According to rev-vdW-DF2, bond scission in Mo(NH)(OH)Cl2* to give Mo(OH)Cl2* and NH* on a β-Mo2N(001) slab terminated by Mo and N atoms has a Mo-N separation at the saddle point for the dissociating bond of 2.75 Å, a magnitude of the imaginary vibrational wavenumber at the saddle point, slab kept rigid of 90 1/cm, a total net Bader charge of the adsorbed species in the TS geometry of -1.64 e and a ΔZPE‡ (forward) of -0.03 eV.